Computed values

compound	system	method	remark	harmonic wavenumber [cm-1]
α-quartz SiO2(0001) with 9.7 geminal silanols per nm²	band of the O-H stretch of hydrogen-bonded OH bonded to Si (the lower in wavenumber of 2 such; one mode per cell) at the reacting site after the step O-H* + SiMe3(NMe2) → O-SiMe3* + HNMe2, 1.4 nm² cell	rev-vdW-DF2	such values missed their lab check in r2SCAN+rVV10; the product may have lower forms	3173